compound & space group & theory & unscreened plasma energy of the conduction electrons [eV] & smallest principal Drude plasma energy ħω_p [eV] & lowest bulk plasmon energy [eV] & −ε$_1$/ε$_2$ at 633 nm & solar absorptance α$_s$ (opaque) [%] & T$_{vis}$ of a 10 nm film [%] \\
\hline
CuNiPt$_4$ & P4/mmm & r2SCAN meta-GGA & 6.78 & 5.91 & 23.10 & 0.81 & 25 & 21 \\